DFT results

Within r2SCAN, an O atom (bonded to 1 In and 3 Zn; 2.89 Å from the defect) at interstitial H (charge -1; as a hydroxyl; nearest metals Zn at 2.2 Å, Zn at 2.2 Å, Zn at 2.6 Å, In at 2.7 Å and In at 2.9 Å) in a-In-Zn-O (cation ratio In:Zn = 1:2) (remark: not checked against measurements; a learned potential made the glass; it may ionize in a larger cell; metals trap two of the electrons, and in HSE06 such forms are almost never as stable as charge +1; without the cell's charged background, about 0.2 eV higher per unit of positive charge; with the core hole its sign may differ) is found to have an initial-state O 1s binding energy relative to the average for oxygen in the defect-free film of 0.14 eV and an initial-state oxygen 1s core-electron binding energy minus that of the same atom without the defect of 0.11 eV. An O atom (bonded to 3 Ga; 2.71 Å from the defect) at interstitial H (charge -1; as a hydroxyl; nearest metals Ga at 2.3 Å, Ga at 2.5 Å, Ga at 2.6 Å, Ga at 2.7 Å and Ga at 2.9 Å) in a-In-Ga-O (cation ratio In:Ga = 1:5) was studied in r2SCAN (remark: not checked against measurements; a learned potential made the glass; metals trap two of the electrons, and in HSE06 such forms are almost never as stable as charge +1; includes a lasting rearrangement of the glass; without the cell's charged background, about 0.2 eV higher per unit of positive charge; with the core hole its sign may differ), where its initial-state O 1s binding energy relative to the average for oxygen in the defect-free film equals 0.06 eV and its initial-state oxygen 1s core-electron binding energy minus that of the same atom without the defect equals -0.11 eV. An O atom (bonded to 1 In, 1 Ga and 1 Zn; to 2 In, 1 Ga and 1 Zn without the defect; 2.95 Å from the defect) at an O vacancy (charge +2; the missing O was bonded to 1 In, 1 Ga and 2 Zn; nearest metals Zn at 1.9 Å, Ga at 2.2 Å, In at 2.6 Å, Zn at 2.7 Å and Zn at 3.0 Å) in a-InGaZnO4 at a low density of 4.75 g/cm³ was studied in r2SCAN (remark: not checked against measurements; a learned potential made the glass; includes a lasting rearrangement of the glass; without the cell's charged background, about 0.2 eV higher per unit of positive charge; with the core hole its sign may differ), where its initial-state O 1s binding energy relative to the average for oxygen in the defect-free film equals -0.29 eV and its initial-state oxygen 1s core-electron binding energy minus that of the same atom without the defect equals -0.19 eV. Within r2SCAN, an O atom (bonded to 3 Ga; 2.80 Å from the defect) at an O vacancy (charge 0; the missing O was bonded to 2 Ga and 1 Zn; nearest metals Ga at 1.2 Å, Ga at 1.6 Å, Zn at 2.5 Å, Ga at 3.1 Å and Ga at 3.3 Å) in a-Ga-Zn-O (cation ratio Ga:Zn = 5:1) (remark: not checked against measurements; a learned potential made the glass; with the core hole its sign may differ) is found to have an initial-state O 1s binding energy relative to the average for oxygen in the defect-free film of 0.62 eV and an initial-state oxygen 1s core-electron binding energy minus that of the same atom without the defect of -0.04 eV. Within r2SCAN, an O atom (neighbours Ga at 1.79 Å (which has 3 O), Ga at 1.87 Å (4 O), Zn at 2.01 Å (4 O); 3.62 Å from the defect) at an O vacancy (charge +2; the missing O was bonded to 1 In, 1 Ga and 1 Zn; nearest metals In at 2.1 Å, Zn at 2.3 Å, Ga at 2.6 Å, Ga at 3.7 Å and Ga at 3.9 Å) in amorphous indium gallium zinc oxide with an atomic ratio of In:Ga:Zn = 1:2:1 (remark: not checked against measurements; a learned potential made the glass; without the cell's charged background, about 0.2 eV higher per unit of positive charge; with the core hole its sign may differ) is found to have an initial-state O 1s binding energy relative to the average for oxygen in the defect-free film of 0.58 eV and an initial-state oxygen 1s core-electron binding energy minus that of the same atom without the defect of 0.82 eV. Within r2SCAN, an O atom (bonded to 2 In and 2 Ga; 2.61 Å from the defect) at an O vacancy (charge 0; the missing O was bonded to 3 In and 1 Ga; nearest metals In at 1.6 Å, In at 2.0 Å, Ga at 2.4 Å, In at 2.4 Å and In at 3.7 Å) in a-In-Ga-O (cation ratio In:Ga = 1:1) (remark: not checked against measurements; a learned potential made the glass; with the core hole its sign may differ) is found to have an initial-state O 1s binding energy relative to the average for oxygen in the defect-free film of 0.50 eV and an initial-state oxygen 1s core-electron binding energy minus that of the same atom without the defect of 0.19 eV. Within r2SCAN, an O atom (bonded to 4 Zn; 2.71 Å from the defect) at an O vacancy holding two H (charge +2; as one H on metal and a hydroxyl; the missing O was bonded to 1 Ga and 3 Zn; nearest metals Ga at 1.7 Å, Zn at 2.3 Å, Zn at 2.8 Å, Zn at 3.0 Å and Zn at 3.4 Å) in a-Ga-Zn-O (cation ratio Ga:Zn = 1:2) (remark: not checked against measurements; a learned potential made the glass; without the cell's charged background, about 0.2 eV higher per unit of positive charge; with the core hole its sign may differ) is found to have an initial-state O 1s binding energy relative to the average for oxygen in the defect-free film of -0.42 eV and an initial-state oxygen 1s core-electron binding energy minus that of the same atom without the defect of 0.28 eV. Within r2SCAN, an O atom (bonded to 2 In and 1 Ga; to 3 In and 1 Ga without the defect; 3.57 Å from the defect) at an O vacancy (charge +2; the missing O was bonded to 2 In and 1 Ga; nearest metals Ga at 2.0 Å, In at 2.3 Å, In at 2.6 Å, Ga at 2.9 Å and Ga at 3.7 Å) in a-In-Ga-O (cation ratio In:Ga = 2:1) (remark: not checked against measurements; a learned potential made the glass; without the cell's charged background, about 0.2 eV higher per unit of positive charge; with the core hole its sign may differ) is found to have an initial-state O 1s binding energy relative to the average for oxygen in the defect-free film of -0.36 eV and an initial-state oxygen 1s core-electron binding energy minus that of the same atom without the defect of -0.30 eV.